First-principles data

Q: What does r2SCAN+U give for Cr3 O8 P2 in P21/c?
A: The calculated energy gap is 2.10 eV.

Task: estimate the r2SCAN result for Ga8BiAs7 (gallium bismuth arsenide) in F-43m.
Answer: calculated energy gap 0.22 eV

Task: estimate the HSE06 result for the random-alloy phase of (Bi0.875Fe0.125)2S3 in P1 (remark: The cell didn't keep the structure that is given, since its atoms moved up to 1.2 Å from their sites, so its values are those of a distorted form).
Answer: calculated energy gap 1.62 eV

Q: What does HSE06 give for the random-alloy phase of (Bi0.896Sb0.104)2S3 in Pnma?
A: The calculated energy gap is 1.93 eV.

Task: estimate the r2SCAN+rVV10 result for Al1 P1 S4 in C2/m.
Answer: calculated energy gap 2.29 eV

Q: What does HSE06 give for the random-alloy phase of Zn0.625Cu0.375WO4 in P2/c?
A: The calculated energy gap is 3.28 eV.

Q: What does HSE06 give for the random-alloy phase of (Sc0.25In0.75)2Si2O7 in C2/m?
A: The calculated energy gap is 5.12 eV.

Q: What does HSE06 give for the random-alloy phase of Al0.633B0.367N in P63mc?
A: The calculated energy gap is 5.35 eV.